Simulation summary

Q: What does DFT-HSE06 give for CdIn4P4Se (R3m, No. 160) (+1.2% [1-100]/[11-20] shear strain)?
A: The lowest optical phonon at the zone centre (negative if imaginary) is 34.28 cm⁻¹.

Task: estimate the EAM (force field) result for Ti5Al2 (C2/m) (remark: doubtful: it relaxed to a cell whose proportions differ from the given one's by over 8%).
Answer: lowest optical phonon at the zone centre (negative if imaginary) 149.8 cm⁻¹